Calculations on Bi4Se3 (space group R-3m) with DFT-PBEsol yield a density of 8.60 g/cm^3 and a total DOS at the Fermi energy of 0.06 per eV per atom.
With DFT-r2SCAN, we obtain for Sc$_{4}$N$_{3}$S (space group C2/m) a heat of formation of -2.08 eV/atom.
Calculations on AlB2-type hafnium diboride with PBEsol, fully quasi-harmonic yield a fully quasi-harmonic average linear thermal expansivity at 300 K using the PBEsol functional of 5.0 10⁻⁶/K. Measurements on it find a linear thermal expansion coefficient of 5.7 10⁻⁶/K.
With DFT-r2SCAN, we obtain for TiGeO$_{4}$ (space group I4$_{1}$md) (remark: without LO-TO splitting) a maximum zone-center phonon frequency (no LO-TO splitting) of 834 cm⁻¹.
With DFT-r2SCAN, we obtain for GaSi$_{2}$P (space group R3m) an effective mass of electrons of 0.32 m₀.
Calculations on Be$_{8}$Cu$_{7}$Co (space group Pm$\bar{3}$m) with DFT-r2SCAN yield a net magnetization of 0.08 μ_B/atom.
Calculations on Ca3LaBi2 (space group I4mm) with r2SCAN+rVV10 yield a heat of formation of -0.90 eV/atom.
Calculations on AcTe (space group Fm$\bar{3}$m) with DFT-r2SCAN yield an electrical resistivity of a square nanowire 8 nm wide at 300 K (r2SCAN) of 45.3 micro-ohm cm.
With r2SCAN+rVV10, we obtain for KMgP (space group P4/nmm) a density of 2.13 g/cm^3, a decomposition energy (negative if stable) of -173 meV per atom and a cohesive energy per atom of 2.92 eV/atom.
With PBEsol with the coupling to phonons, we obtain for ZrGe$_{3}$ (space group Cmcm) a linear specific heat coefficient of 3.64 mJ/(mol K²).
Calculations on W$_{3}$Nb$_{5}$Li$_{5}$O$_{24}$ (space group P1) with DFT-HSE06 yield a calculated E$_{g}$^dir of 4.34 eV and a calculated SOC-corrected band gap of 4.24 eV.
With r2SCAN+rVV10, we obtain for Bi$_{2}$Au$_{3}$Na$_{2}$Rb (space group R$\bar{3}$m) a net magnetization of 0.00 μ_B/atom.